## adsorbed CH$_3$CHOH on Rh(111)
RPBE//rev-vdW-DF2 results
remark: the same calculation in rev-vdW-DF2 missed its lab check
formation energy (against CH4(g), H2O(g) and H2(g)): 2.47 eV

## adsorbed CCH$_2$CHC on Ru(0001)
rev-vdW-DF2 results
remark: this method missed its lab check
formation energy (against CH4(g) and H2(g)): 3.17 eV

## Mo(CH3)Cl4 adsorbed on Mo(321)
optB88-vdW//rev-vdW-DF2 results
remark: the same calculation in rev-vdW-DF2 missed its lab check; some starts fell apart, so it may be short-lived
formation energy (against Mo(s), CH4(g), HCl(g) and H2(g)): -5.94 eV

## low-density amorphous InGaZnO$_4$ (4.75 g/cm³) with one O atom replaced by F, where the host O had bonds of 1.82 Å to Ga and 2.15 and 2.16 Å to In, Fermi level at the bottom of the conduction band, with respect to 1/2 F$_2$ and 1/2 O$_2$
HSE06 (relaxed in HSE06) results
remark: a learned potential made the glass; not checked against measurements; one site in one model; includes a lasting rearrangement of the glass
formation energy (charge -1): -0.52 eV